First-principles data

With r2SCAN, we obtain for Bi1 F4 Na1 [P4/mmm] a magnetic moment of 0.0 μB per atom.
With r2SCAN+rVV10, we obtain for FePt (100) deposited on LaTaO₄ (001) (remark: this method failed a lab check: work of separation) a work of separation of 1.22 J/m².
With r2SCAN+rVV10, we obtain for P21/m TiS3(10-1) on Fm-3m CaF2(111) a work of separation of 0.313 J/m², a shortest distance across of 2.19 Å and an interface dipole of 0.592 eV.
Calculations on Ga₀.₆₂₅Al₀.₃₇₅P/AlP (substrate: GaP(001)) with HSE06+SOC yield an electron barrier from the first layer into the second of -0.391 eV, a hole barrier from the first layer into the second of 0.380 eV, a calculated first layer's gap of 2.21 eV and a calculated second layer's gap of 2.20 eV.
Calculations on Nb (111) deposited on cubic HfO₂ (111) with r2SCAN+rVV10 (remark: this method failed a lab check: work of separation) yield a work of separation of 1.54 J/m².
With r2SCAN+rVV10, we obtain for Ru (101̄0) deposited on Ga₂AsP (001) [zincblende (100)] (remark: this method failed a lab check: work of separation) a work of separation of 3.41 J/m².
With r2SCAN+rVV10, we obtain for P4/nmm PaAs2(001) on I4/mcm Ta2B(001) a work of separation of 4.06 J/m², a shortest distance across of 2.78 Å and a contact potential of -0.319 eV.
With r2SCAN+rVV10, we obtain for bilayer Pb5S2I6 a work of separation of 0.214 J/m², a shear stiffness of 20.0 GPa/nm and a gap between the layers' outermost nuclei of 0.323 Å.